Computed values

compound, functional, shortest bond from adsorbate C to surface Cu [Å], shortest bond from adsorbate O to surface Cu [Å], longest O-C bond length within the adsorbate [Å], longest C-C bond length within the adsorbate [Å], longest C-F bond length within the adsorbate [Å]
CF2C(O)CC(CF)O/Cu(111), rev-vdW-DF2, 1.98, 2.01, 1.36, 1.49, 1.37